Computed values

Formula  Space group  Case  Method  Result
Ti3PtSe6  R-3, no. 148  -  r2SCAN  N(E_F) 0.34 per eV per atom
MnMg14LiO16  Pmmm, no. 47  -  r²SCAN+U  V/N 9.3 Å^3/atom
TiTeSe4  Imma  -  r²SCAN + spin-orbit coupling  r2SCAN band gap with spin-orbit coupling 0.16 eV
Ca2IrCuAl4  Amm2  -  r2SCAN  plasma frequency 4.16 eV; rms Fermi velocity ⟨v_F²⟩^(1/2) 5.88 ×10⁵ m/s; resistivity–mean free path product (ρλ) 17.7 ×10⁻¹⁶ Ω m²; minimum plasma frequency 3.44 eV; highest plasma frequency ω_p in any direction 5.04 eV; ρλ product along the best axis 12.8 ×10⁻¹⁶ Ω m²
Co3Ge4  Pnma, no. 62  -  r2SCAN  avg. Bader vol. (Co) 12.0 Å3; avg. Bader vol. (Ge) 14.6 Å3
Ge3H  R-3m, no. 166  -  r2SCAN  electronic band gap at the r2SCAN level without SOC 0.49 eV
NpY2Li2S6  C2/m, no. 12  -  r2SCAN  V/N 22.7 Å^3/atom
Mg2NiIr3Sn4  P-4m2  -  r2SCAN  CIE 1976 lightness 81; a* (CIELAB colour) -1; b* 8; chroma C* 8
Gd3Fe4CmO12  Pm, no. 6  -  r²SCAN+U  local magnetic moment on Cm -6.36 Bohr magnetons
NpLaCs2Se4  P-3m1, no. 164  237Np Mössbauer spectrum  r²SCAN+rVV10  isomer shift at Np nuclei (NpAl2 standard) 24 mm/s
WNa3O3N  Pmn2_1, no. 31  -  r2SCAN  ΔE(VB1–VB2) 0.00 eV
AlGa2Sc6  P-62m, no. 189  -  r2SCAN  interband contribution to ε_2 at 0.5 eV 39; interband contribution to ε_2 at 0.75 eV 21; interband contribution to ε_2 at 1 eV 19; interband contribution to ε_2 at 1.25 eV 29; interband contribution to ε_2 at 1.5 eV 24; interband contribution to ε_2 at 2 eV 16
HfTlS2Cl  P2_1/m, no. 11  -  r²SCAN+rVV10  hole eff. mass (4° from a) 0.50 mₑ; hole effective mass along the b axis 1.0 mₑ; effective mass of holes at 4° to the ab-plane normal 8.2 mₑ
PuRbSbO6  Imma, no. 74  -  r2SCAN  average Bader charge of Rb 0.92 e; average Bader charge of Pu 2.73 e; average Bader charge of Sb 3.11 e; average Bader charge of O -1.13 e
MnHf4  I4/m, no. 87  -  r2SCAN  ρλ product along the least favorable axis 21.1 ×10⁻¹⁶ Ω m²
Mn13Er10C18  I-43m, no. 217  -  r2SCAN  E_form -0.39 eV per atom